Computed values

* VTaGe4 in C2/m, No. 12: r²SCAN+SOC enthalpy of formation -0.10 eV/atom
* MgHfCuZn in F-43m, No. 216: SevenNet-l3i5 (machine-learned potential) lowest ω_opt(Γ) (< 0 if imaginary) 118.9 cm-1